Simulation summary

- La3Zn2 [I4/mmm]: r2SCAN zz component of the Zn electric-field-gradient tensor in its principal axis system -0.21 ×10²¹ V/m², Zn quadrupolar coupling magnitude 0.615 MHz, highest Zn NQR frequency 0.185 MHz
- Ti2Fe2RuIrAl2 [P-4m2]: r2SCAN zz component of the Ir electric-field-gradient tensor in its principal axis system -3.78 ×10²¹ V/m², quadrupole asymmetry parameter for iridium 0.29, Ir quadrupolar coupling magnitude 74.6 MHz, highest Ir NQR frequency 37.8 MHz
- Fe3AuO [Cmcm]: r2SCAN zz component of the Au electric-field-gradient tensor in its principal axis system -5.08 ×10²¹ V/m², quadrupole asymmetry parameter for gold 0.38, Au quadrupolar coupling magnitude 67.2 MHz, highest Au NQR frequency 34.4 MHz
- LaPt2ZnGa [I-4m2]: r2SCAN zz component of the Pt electric-field-gradient tensor in its principal axis system -17.6 ×10²¹ V/m², quadrupole asymmetry parameter for platinum 0.51
- MgPd6Pt2 [P42/mnm]: r2SCAN zz component of the Pt electric-field-gradient tensor in its principal axis system -3.41 ×10²¹ V/m², quadrupole asymmetry parameter for platinum 0.52
- Zr2PtZn16 [R3m]: r2SCAN zz component of the Pt electric-field-gradient tensor in its principal axis system -5.86 ×10²¹ V/m², quadrupole asymmetry parameter for platinum 0.00
- Pd7PtCu4 [P-1]: r2SCAN zz component of the Pt electric-field-gradient tensor in its principal axis system -4.17 ×10²¹ V/m², quadrupole asymmetry parameter for platinum 0.34
- V3Au2 [I4/mmm]: r2SCAN zz component of the Au electric-field-gradient tensor in its principal axis system -11.7 ×10²¹ V/m², quadrupole asymmetry parameter for gold 0.01, Au quadrupolar coupling magnitude 155 MHz, highest Au NQR frequency 77.4 MHz
- YbPt2Si2 [I4/mmm]: r2SCAN zz component of the Pt electric-field-gradient tensor in its principal axis system -5.00 ×10²¹ V/m², quadrupole asymmetry parameter for platinum 0.00, zz component of the Si electric-field-gradient tensor in its principal axis system 0.28 ×10²¹ V/m²
- GaIrCl6 [C2]: r2SCAN+rVV10 zz component of the Ir electric-field-gradient tensor in its principal axis system 0.85 ×10²¹ V/m², quadrupole asymmetry parameter for iridium 0.52, Ir quadrupolar coupling magnitude 16.7 MHz, highest Ir NQR frequency 8.73 MHz
- HgZnNiF6 [P-31c]: r2SCAN+U zz component of the Ni electric-field-gradient tensor in its principal axis system 0.134 ×10²¹ V/m², Ni quadrupolar coupling magnitude 0.525 MHz, highest Ni NQR frequency 0.263 MHz
- BaLaSi2 [Amm2]: r2SCAN zz component of the Ba electric-field-gradient tensor in its principal axis system 4.26 ×10²¹ V/m², quadrupole asymmetry parameter for barium 0.42, Ba quadrupolar coupling magnitude 24.3 MHz, highest Ba NQR frequency 12.5 MHz, zz component of the La electric-field-gradient tensor in its principal axis system 7.56 ×10²¹ V/m², quadrupole asymmetry parameter for lanthanum 0.80